Simulation summary

Sr₂ZnAl₃ (Cm) by vdW-DF-cx => density of states N(E) averaged over approximately EF ± 0.2 eV 0.426 states/eV per atom
KLi₂CuO₂ (I4/mmm) by DFT (r2SCAN) (remark: doubtful) => electron band mass 0.85 mₑ
Ti₃AlC (Pm-3m), (001) biaxial strain, ε = -1.2% by hybrid DFT (HSE06) => density of states N(E) averaged over approximately EF ± 0.2 eV 0.421 states/eV per atom, total energy per atom referenced to zero strain 5.331 meV per atom, average in-plane normal stress (+ tensile, − compressive) -5.119 GPa
MgY2Cu (P4mm) by hybrid DFT (HSE06) (remark: doubtful: it includes the strain energy of another functional's geometry) => ΔHf -0.05 eV atom⁻¹